At the r2SCAN level, an O atom (bonded to 1 In and 3 Zn; 3.89 Å from the defect) at interstitial H (charge -1; as a hydroxyl; nearest metals Zn at 2.4 Å, Zn at 2.4 Å, Zn at 2.6 Å, Zn at 2.8 Å and Zn at 2.9 Å) in amorphous indium zinc oxide with an atomic In:Zn ratio of 1:5 (remark: such values missed their lab check; a learned potential made the glass; it may ionize in a larger cell; metals trap two of the electrons, and in HSE06 such forms are almost never as stable as charge +1; includes a lasting rearrangement of the glass) shows a ¹⁷O C_Q of 5.57 MHz and an electric-field-gradient (EFG) asymmetry η of 0.12.
According to PBEsol ΔSCF on r²SCAN geometries, a pair made of boron replacing aluminum and a nitrogen monovacancy in aluminum nitride (AlN) (charge +3, atom: B with 3 N at 1.52 to 1.53 Å, part of the defect) (remark: such values missed their lab check, which had only other elements) has a B 1s binding energy minus that of boron substituting for aluminum in charge state 0 of 1.27 eV.
According to a collision-limit estimate on r²SCAN-D4//PBE0-D3(BJ), the gas-phase reaction InH3(py) → InH3 + pyridine (py: pyridine) (remark: not checked against measurements) has a log10 of an upper bound on the high-pressure rate constant in s⁻¹ at 200 °C of 8.0, a log10 of an upper bound on the high-pressure rate constant in s⁻¹ at 300 °C of 9.6 and a log10 of an upper bound on the high-pressure rate constant in s⁻¹ at 400 °C of 10.7.
At the r²SCAN+rVV10 level, the etch step (*Si)(*SiH)2SiH + NH3(g) → (*Si)(*SiH)SiH(NH2) + *SiH2 (NH3 breaking the Si-Si chain bond) on Si(110), with one H on each top Si atom (1.25 nm² cell) shows a barrier ZPE correction (referenced to the adsorbed initial state) of -0.08 eV, a zero-point energy difference, transition state minus isolated reactants of -0.05 eV, a ΔZPE for reactant adsorption of 0.03 eV and a ZPE correction to ΔE_rxn (product relative to separated reactants) of 0.00 eV.
According to r2SCAN, an O atom (bonded to 3 Ga; 2.99 Å from the defect) at an O vacancy (charge +2; the missing O was bonded to 3 Ga; nearest metals Ga at 2.1 Å, Ga at 2.1 Å, Ga at 2.3 Å, Ga at 2.7 Å and Ga at 3.1 Å) in Ga2O3 (amorphous) (remark: such values missed their lab check; a learned potential made the glass) has a ¹⁷O C_Q of 4.37 MHz and an electric-field-gradient (EFG) asymmetry η of 0.41.
At the PBEsol level, L12 Pt3In (r2SCAN structure) shows a Fermi velocity averaged over the Fermi surface of 4.63 ×10⁵ m/s.
At the PBEsol level, perovskite-phase CaTiO3 with Zr occupying 5 of the Ti sites in 8 formula units (one quasi-random cell, stress-free, space group P1, pseudocubic axes a ≤ b ≤ c, single domain at 0 K and fixed strain) (remark: the same calculation in r2SCAN+rVV10 missed its lab check; the cell is polar, so this may be a frozen ferroelectric's response; r2SCAN+rVV10 overestimates undoped CaTiO3's permittivity) shows a lowest principal value of the static dielectric constant κ of 36.2, an intermediate principal static dielectric constant of 48.5 and a static dielectric constant εs (largest principal component) of 58.4.
At the HSE06-D3(BJ)//r²SCAN+rVV10 level, the reaction C (adatom) + Si (top layer) → C (top layer) + Si (adatom) (an adatom's exchange into the top layer) on clean silicon (001) 2×1 surface under an equibiaxial in-plane strain of −1.5% (2.29 nm² cell) (remark: not checked against measurements) shows an activation energy barrier (Ea) of 1.02 eV and a reverse barrier of 1.62 eV.